Simulation summary

At the r²SCAN level, one fluorine atom introduced into the amorphous Ta50N32O18 structure (mean value for the set of cells) (remark: not checked against measurements; a site's energy may be too low, if the glass itself settled; a cell of the glass isn't fully settled; a most stable site has a host atom moved to another place, and a lower one may have been missed; a learned potential made the glass) shows a zero-point correction to the solution energy at the most stable site (from F2 gas) of 0.03 eV.